Computed values

We ran r2SCAN+rVV10 on Ruddlesden-Popper Ba2ZrO4 (space group I4/mmm) and found that its D_calc is 6.08 g cm⁻³, its energy relative to competing phases is -8 meV per atom and its cohesive energy per atom is 6.57 eV/atom. When GaGe3Si4 (space group Pmm2) is calculated with r²SCAN, the D_calc is 3.88 g cm⁻³, the energy relative to competing phases is 52 meV per atom, the cohesive energy per atom is 4.09 eV/atom and the DOS at the Fermi level is 0.22 per eV per atom.